First-principles data

Calculations on an oxygen divacancy (V(O)–V(O)) in monoclinic hafnium oxide (O sites with 4 Hf ligands, mean bond length 2.20 Å, and 4 Hf ligands, mean bond length 2.20 Å, net spin moment 0 μB when the charge is 0 and 1 μB when it is -1, metastable geometry at charge 0) with HISS (remark: the host also self-traps holes; such values missed their lab check) yield a vertical emission energy for radiative hole capture at charge state -1 of 4.83 eV and a Franck-Condon photoionization energy for hole release from charge 0 of 6.33 eV.

With DFT-r2SCAN, we obtain for a complex of an Y substitutional on Zr and a H interstitial defect (Y(Zr)–H(i)) in ordered Hf0.5Zr0.5O2 (Pc) (net magnetization 1 μB (q = -1), 0 μB (q = -2), metastable geometry for q = -1) (remark: one charge is never the lowest (negative U); the host also self-traps holes; such energies were too low in their lab check) a vertical emission energy for radiative hole capture at charge state -2 of 0.16 eV and a Franck-Condon photoionization energy for hole release from charge -1 of 4.03 eV.